According to HSE12s, Zn2SiGeN4 [Pc] (remark: doubtful: it includes the strain energy of another functional's geometry) has a ZnSiN2–ZnGeN2 mixing energy (Pna21 endmembers as reference) of 1.864 meV per atom.